DFT results

* Cd$_3$In (P4/mmm), at a (001) biaxial strain of +0.8%: PBEsol a-axis lattice constant 4.482 angstrom, unit-cell parameter c 4.406 angstrom
* Cu$_2$CrS$_4$, ultrathin sheet: PBEsol a-axis lattice constant 5.189 angstrom, thickness d from the bottommost to the topmost atom 2.556 angstrom
* Mn2Fe2Co3 (I4/mmm): r2SCAN a-axis lattice constant 2.804 angstrom, unit-cell parameter c 20.06 angstrom, ρ$_{calc}$ 8.387 g cm⁻³, average nearest-neighbor distance ⟨d$_{NN}$⟩ 2.424 angstrom, minimum nearest-neighbour distance 2.398 angstrom
* CuP$_2$O$_4$H$_4$ (P2$_1$/c), silicon-on-phosphorus substitution, 25% Si-doped: r²SCAN+D3(BJ) (remark: doubtful) a-axis lattice constant 7.006 angstrom, b 5.291 angstrom, unit-cell parameter c 6.126 angstrom, atomic volume change ΔΩ/Ω$_0$ -0.691 %